Simulation summary

HISS predicts that Mo substituting for Pt in L11 PtCu (R-3m) (1 in 16) has a density of states within about 0.4 eV of the Fermi energy of 0.334 states/eV per atom. r2SCAN+D3(BJ)-ATM gives a neutral Sb vacancy (VSb) in Sc$_2$SbTe (R$\bar{3}$m) (simulation box of 28 atoms) a density of states within about 0.4 eV of the Fermi energy of 0.591 states/eV per atom. PBEsol gives a neutral interstitial C atom ($\mathrm{C_{i}}$) in Al$_9$Fe$_2$Ba (P6/mmm) (simulation box of 24 atoms) a density of states within about 0.4 eV of the Fermi energy of 0.383 states/eV per atom. PBEsol predicts that substitutional Ge (GePd) in Pd (Fm$\bar{3}$m) (1 out of 27) has a density of states within about 0.4 eV of the Fermi energy of 1.487 states/eV per atom. LDA predicts that Pt substituting for Pd in SrPdAuGa2 (Cmme) (1 in 6) has a density of states within about 0.4 eV of the Fermi energy of 0.489 states/eV per atom. r2SCAN gives Ga$_2$Rh$_4$FeCr (P4/mmm) a density of states within about 0.4 eV of the Fermi energy of 0.452 states/eV per atom, a spin polarization around the Fermi energy of 46.34 % and a highest spin moment of any atom of 3.446 μ_B. mBEEF predicts that In3AlGa2N5As (Cm) has a density of states within about 0.4 eV of the Fermi energy of 0.073 states/eV per atom. HISS predicts that substitutional As on the Se site (AsSe) (site 3 of 4) in 4Ha-TaSe$_2$ (1 out of 24) has a density of states within about 0.4 eV of the Fermi energy of 0.525 states/eV per atom.